Formula & Symmetry & Method & Bulk modulus B_0 [GPa] \\
\hline
LiBiO3 & R-3c, no. 167 & GGA-PBEsol & 116 \\
MgAl2HfO6 & P4/mmm, no. 123 & MACE-MPA-0 (machine-learned potential) & 199 \\